Simulation summary

intermetallic PdAuAg6 (space group P4/mmm, #123) by MS2 → electronic DOS in a window of about ±0.2 eV centered on the Fermi energy 0.231 states/eV per atom
In2GaSe3 (space group Immm) by DFT (r2SCAN) → electronic DOS in a window of about ±0.2 eV centered on the Fermi energy 0.310 states/eV per atom
AgInSi (silver indium silicide) (space group I4mm, #107) by r²SCAN+rVV10 → electronic DOS in a window of about ±0.2 eV centered on the Fermi energy 0.400 states/eV per atom, Fermi-surface average of v_F 10.69 10⁵ m/s
ZrAs (zirconium monoarsenide) (space group P63/mmc, #194), starting from the wurtzite structure by DFT (r2SCAN) → electronic DOS in a window of about ±0.2 eV centered on the Fermi energy 0.678 states/eV per atom, Fermi-surface average of v_F 4.538 10⁵ m/s
TaBGe2 (space group R3m, #160) by DFT (LDA) → electronic DOS in a window of about ±0.2 eV centered on the Fermi energy 0.773 states/eV per atom, Fermi-surface average of v_F 5.120 10⁵ m/s
Mg2ZrVS6 (magnesium zirconium vanadium sulfide) (space group R3, #146) by DFT (r2SCAN) → electronic DOS in a window of about ±0.2 eV centered on the Fermi energy 0.394 states/eV per atom, degree of spin polarisation around E_F 99.93 %, maximum site-projected spin moment 1.158 μB
NaCl-type tin monophosphide by DFT-PBEsol → electronic DOS in a window of about ±0.2 eV centered on the Fermi energy 0.315 states/eV per atom, Fermi-surface average of v_F 14.08 10⁵ m/s, total energy with respect to the I4mm structure -9.00 meV atom⁻¹
intermetallic GdRu2 (space group Fd-3m, #227), +1.2% (001) biaxial strain by DFT (LDA) → electronic DOS in a window of about ±0.2 eV centered on the Fermi energy 1.054 states/eV per atom, degree of spin polarisation around E_F 17.75 %, maximum site-projected spin moment 6.786 μB, total energy per atom referenced to zero strain 1.457 meV atom⁻¹, average in-plane normal stress (+ tensile, − compressive) 1.154 GPa
Si3Ge2Sn (space group P3m1, #156) by revPBE+SOC (remark: doubtful) → electronic DOS in a window of about ±0.2 eV centered on the Fermi energy 0.059 states/eV per atom
B2 PdCu (space group Pm-3m, #221) by DFT-PBEsol (remark: doubtful) → electronic DOS in a window of about ±0.2 eV centered on the Fermi energy 0.715 states/eV per atom
intermetallic Li2Mg4CoAu (space group R-3m, #166) by DFT (r2SCAN) → electronic DOS in a window of about ±0.2 eV centered on the Fermi energy 0.501 states/eV per atom
ZrGeH3 (space group Cmcm, #63) by PW91 → electronic DOS in a window of about ±0.2 eV centered on the Fermi energy 0.147 states/eV per atom
Au2Te2S, nanosheet by DFT-PBE → electronic DOS in a window of about ±0.2 eV centered on the Fermi energy 0.591 states/eV per atom
Si2CSn (space group R3m), at 8 GPa by DFT (r2SCAN) → electronic DOS in a window of about ±0.2 eV centered on the Fermi energy 0.227 states/eV per atom, Fermi-surface average of v_F 11.24 10⁵ m/s
intermetallic InAl2Bi3 (space group P3m1, #156), using the InAl2Sb3 cell parameters by r²SCAN+rVV10 (remark: doubtful) → electronic DOS in a window of about ±0.2 eV centered on the Fermi energy 0.464 states/eV per atom
intermetallic Cu2PtNi (space group R3m, #160) by DFT-PBEsol → electronic DOS in a window of about ±0.2 eV centered on the Fermi energy 0.898 states/eV per atom, Fermi-surface average of v_F 3.440 10⁵ m/s, maximum site-projected spin moment 0.307 μB, direction-averaged Drude plasma frequency 5.705 eV, ω_p (basal plane) 6.038 eV, Drude plasma energy ħω_p along the c axis 4.972 eV
intermetallic RuRh (space group R-3m, #166) by SCAN → electronic DOS in a window of about ±0.2 eV centered on the Fermi energy 0.921 states/eV per atom, Fermi-surface average of v_F 6.576 10⁵ m/s
intermetallic AgCu2Al3 (space group Fmm2, #42) by DFT (LDA) → electronic DOS in a window of about ±0.2 eV centered on the Fermi energy 0.305 states/eV per atom
intermetallic Co3Pd2Ni3 (space group Pm, #6), +2% (001) biaxial strain by DFT-PBEsol → electronic DOS in a window of about ±0.2 eV centered on the Fermi energy 1.308 states/eV per atom, degree of spin polarisation around E_F -75.44 %, maximum site-projected spin moment 1.912 μB
intermetallic LaTiGa4 (space group P6/mmm, #191), using the SrTiGa4 cell parameters by DFT-PBEsol → electronic DOS in a window of about ±0.2 eV centered on the Fermi energy 0.589 states/eV per atom
IrAl (space group P3m1), -2% biaxial strain in the (0001) plane by DFT-PBEsol → electronic DOS in a window of about ±0.2 eV centered on the Fermi energy 0.571 states/eV per atom
intermetallic Ir3Ga (space group Pm-3m, #221) by DFT-PBEsol → electronic DOS in a window of about ±0.2 eV centered on the Fermi energy 1.121 states/eV per atom, Fermi-surface average of v_F 3.033 10⁵ m/s, G_VRH 97.46 GPa, Young's modulus (Voigt–Reuss–Hill average) 264.5 GPa, second-order elastic constant C11 377.5 GPa, second-order elastic constant C12 274.3 GPa
LiSb (lithium antimonide) (space group P4/mmm, #123) by DFT (LDA) → electronic DOS in a window of about ±0.2 eV centered on the Fermi energy 0.286 states/eV per atom, Fermi-surface average of v_F 13.40 10⁵ m/s
intermetallic V3Fe3Sn2 (space group P-6m2, #187), +4.5% [0001] uniaxial strain, lateral dimensions fixed by DFT-PBE → electronic DOS in a window of about ±0.2 eV centered on the Fermi energy 0.819 states/eV per atom, degree of spin polarisation around E_F 10.50 %, maximum site-projected spin moment 2.203 μB, total energy per atom referenced to zero strain 18.12 meV atom⁻¹, longitudinal stress in uniaxial tension (+) or compression (−) 8.794 GPa
Cu5NiSn2 (space group Amm2), -3% biaxial strain in the (010) plane by DFT-PBEsol → electronic DOS in a window of about ±0.2 eV centered on the Fermi energy 0.381 states/eV per atom, average in-plane normal stress (+ tensile, − compressive) -4.561 GPa
intermetallic Fe4CoPt3 (space group I4/mmm, #139), +2.4% (001) biaxial strain by DFT-PBE → electronic DOS in a window of about ±0.2 eV centered on the Fermi energy 0.921 states/eV per atom, degree of spin polarisation around E_F -62.68 %, maximum site-projected spin moment 2.905 μB, average in-plane normal stress (+ tensile, − compressive) 4.296 GPa
HfTaC2 (hafnium tantalum carbide) (space group P4/mmm, #123), using the TiTaC2 cell parameters by TPSS → electronic DOS in a window of about ±0.2 eV centered on the Fermi energy 0.249 states/eV per atom, Fermi-surface average of v_F 8.392 10⁵ m/s
intermetallic ZnIr (space group Pm-3m, #221) by WC → electronic DOS in a window of about ±0.2 eV centered on the Fermi energy 0.901 states/eV per atom, Fermi-surface average of v_F 4.663 10⁵ m/s
Hg2STe (space group R3m), +0.75% uniaxial strain along [11-20] by DFT-PBEsol → electronic DOS in a window of about ±0.2 eV centered on the Fermi energy 0.073 states/eV per atom
C2Si3 (space group Cm, #8), -3.6% [100] uniaxial strain, lateral dimensions fixed by revPBE → electronic DOS in a window of about ±0.2 eV centered on the Fermi energy 0.109 states/eV per atom
Si4C3Ge (space group Cm, #8), under uniaxial strain of +1% in the [001] direction by optB88-vdW → electronic DOS in a window of about ±0.2 eV centered on the Fermi energy 0.110 states/eV per atom
HfZrVTe6 (hafnium zirconium vanadium telluride) (space group P3m1, #156), under uniaxial strain of +4.5% in the [1-100] direction by DFT-PBE → electronic DOS in a window of about ±0.2 eV centered on the Fermi energy 0.468 states/eV per atom, degree of spin polarisation around E_F 39.67 %, maximum site-projected spin moment 2.010 μB